Computed values

formula, space group, theory, remark, result
Al₄SbN₃, "P2₁, monoclinic", PBEsol, -, softest optical mode frequency at q = 0 (negative if unstable) 90.73 cm^-1
AuCu₃Sb₈, "C2/m, monoclinic", SevenNet-0 (machine-learned potential), doubtful: it relaxed to a cell whose proportions differ from the given one's by over 8%, cell volume per atom 24.0 Å3/atom